Calculated properties

We ran VASP (RPBE) on a slab of gold on silver on palladium (111) subjected to +2 percent strain and found that its d-band centre is -3.44 eV, its lowest exchange energy with the second layer is 0.06 eV, its height of OH above the scaling line is 0.07 eV and its overpotential of oxygen reduction is 0.833 V.

When the Pd overlayer on Au(111) at a temperature of 200 °C is calculated with our DFT code (PBE), the d-band centre is -1.54 eV, the lowest exchange energy with the second layer is -0.50 eV, the M-CO stretch of atop CO is 443 cm⁻¹ and the desorption temperature is 685 K.

We ran our DFT code (PBE) on Au/Ir(111) at +2% strain and found that its d-band centre is -3.66 eV, its lowest exchange energy with the second layer is 1.49 eV, its overpotential of oxygen reduction is 0.802 V and its dissolution potential is 1.61 V.

We ran RPBE on −2% strained Pt(111) at 180 °C and found that its d-band centre is -2.21 eV and its lowest exchange energy with the second layer is 0.00 eV.

When the Pd₃Au/Pd(111) slab strained by +1.5% and held at 120 °C is calculated with RPBE, the d-band centre is -1.64 eV and the lowest exchange energy with the second layer is 0.34 eV.

We ran VASP (RPBE) on Pd3Cu/Ru/Pt(111) and found that its d-band centre is -2.03 eV.

When Ir₃Zn on Ru/Ir(111) at 50 °C and +2% strain is calculated with our DFT code (PBE), the d-band centre is -1.98 eV, the lowest exchange energy with the second layer is 0.03 eV, the CO adsorption energy is -1.96 eV, the M-CO stretch of atop CO is 493 cm⁻¹ and the C-O stretch of atop CO is 2020 cm⁻¹.

We ran VASP (RPBE) on Pd/Ir(111) and found that its d-band centre is -2.02 eV, its lowest exchange energy with the second layer is 0.57 eV and its overpotential of oxygen reduction is 0.709 V.

We ran RPBE on Ni₃Pd on Ni(111) with an applied strain of −1.3% and found that its d-band centre is -1.49 eV, its lowest exchange energy with the second layer is 0.61 eV and its height of OH above the scaling line is 0.02 eV.

When Rh₃Ru/Ru/Ir(111) under +2% strain is calculated with our DFT code (PBE), the d-band centre is -1.95 eV, the lowest exchange energy with the second layer is 0.44 eV, the height of OH above the scaling line is -0.04 eV and the overpotential of oxygen reduction is 1.52 V.

When the Au₃Pt/Re(0001) slab strained by +0.5% and held at 400 °C is calculated with our DFT code (PBE), the d-band centre is -3.89 eV, the lowest exchange energy with the second layer is 0.57 eV, the CO adsorption energy is -1.32 eV, the M-CO stretch of atop CO is 444 cm⁻¹ and the C-O stretch of atop CO is 2053 cm⁻¹.

When Pt₃Co on Ir(111) with an applied strain of +2% is calculated with our DFT code (PBE), the d-band centre is -2.57 eV, the lowest exchange energy with the second layer is -0.11 eV, the height of OH above the scaling line is 0.07 eV, the overpotential of oxygen reduction is 1.05 V and the overpotential of hydrogen evolution is 0.26 V.

We ran our DFT code (PBE) on Rh/Ir(111) at +1% strain, 150 °C and found that its d-band centre is -1.98 eV, its lowest exchange energy with the second layer is 0.00 eV, its CO adsorption energy is -1.86 eV and its C-O stretch of atop CO is 2025 cm⁻¹.

When Pt₃Rh on Rh(111) with an applied strain of +2% is calculated with our DFT code (PBE), the d-band centre is -2.55 eV, the lowest exchange energy with the second layer is 0.31 eV, the height of OH above the scaling line is 0.06 eV, the overpotential of oxygen reduction is 0.895 V and the overpotential of hydrogen evolution is 0.19 V.

When the Rh₃Ni/Ru(0001) slab strained by −1.7% and held at 230 °C is calculated with RPBE, the d-band centre is -1.85 eV, the lowest exchange energy with the second layer is 0.50 eV and the CO adsorption energy is -1.57 eV.

We ran RPBE on Pt/Ir(111) under +2% strain at 110 °C and found that its d-band centre is -2.50 eV and its lowest exchange energy with the second layer is 0.64 eV.

We ran our DFT code (PBE) on Pd/Pt(111) under −2% strain at 150 °C and found that its d-band centre is -1.95 eV, its lowest exchange energy with the second layer is -0.08 eV, its CO adsorption energy is -1.74 eV and its M-CO stretch of atop CO is 458 cm⁻¹.

We ran VASP (RPBE) on a slab of palladium on ruthenium on iridium (111) subjected to +1.5 percent strain and found that its d-band centre is -2.06 eV, its lowest exchange energy with the second layer is 0.74 eV, its height of OH above the scaling line is -0.13 eV and its overpotential of oxygen reduction is 0.849 V.

We ran VASP (RPBE) on Pt₃Au/Rh/Pd(111) under −2% strain and found that its d-band centre is -2.25 eV, its lowest exchange energy with the second layer is 0.21 eV, its height of OH above the scaling line is 0.20 eV, its overpotential of oxygen reduction is 0.512 V and its overpotential of hydrogen evolution is 0.07 V.

We ran our DFT code (PBE) on the Rh₃Ag/Ir(111) slab strained by +2% and held at 150 °C and found that its d-band centre is -1.77 eV, its lowest exchange energy with the second layer is 0.26 eV, its CO adsorption energy is -2.03 eV and its C-O stretch of atop CO is 2011 cm⁻¹.

When the Rh₃Cu/Ru(0001) slab strained by −1% and held at 250 °C is calculated with VASP (RPBE), the d-band centre is -1.74 eV, the lowest exchange energy with the second layer is 0.52 eV, the CO adsorption energy is -1.51 eV and the C-O stretch of atop CO is 2027 cm⁻¹.

When Pd₃Cu/Rh/Pt(111) under +1.5% strain is calculated with RPBE, the d-band centre is -1.91 eV.

When the Ag₃Pd/Ag(111) slab strained by −1% and held at 30 °C is calculated with VASP (RPBE), the d-band centre is -3.70 eV, the lowest exchange energy with the second layer is -0.27 eV, the CO adsorption energy is -0.908 eV, the M-CO stretch of atop CO is 406 cm⁻¹ and the CO coverage is 0.25 ML.

When Rh₃Ag/Rh(111) at 100 °C is calculated with VASP (RPBE), the d-band centre is -1.60 eV, the lowest exchange energy with the second layer is 0.83 eV, the C-O stretch of atop CO is 2021 cm⁻¹, the desorption temperature is 475 K and the CO coverage is 0.50 ML.